{"compound": "Cu2O(100) at a bridging OH coverage of 5.6 nm⁻² (a proxy for the native oxide on Cu) versus amorphous SiO2 at a surface OH coverage of 4.1 nm⁻²", "system": "initial uptake of tricarbonyl(trimethylenemethane)ruthenium after the inhibitor acetic acid (100 Pa; a full layer wherever it stays), p_precursor = 10 Pa", "method": "transition-state theory on r²SCAN+rVV10 (no better than guessing on published processes)", "remark": "this method missed its lab check on sticking probabilities; first steps on ideal surfaces, not a film's selectivity; one patch of a glass that a learned potential made; the reference surface relaxed to a lower form; the slab has a lower form; this approach missed its lab check on selectivity; uptake on SiO2 may be too high; uptake on oxidised Cu is rough", "log10 of the uptake rate on oxidised Cu over that on SiO2 (150 °C)": -3.1, "log10 of the uptake rate on oxidised Cu over that on SiO2 (250 °C)": -2.4}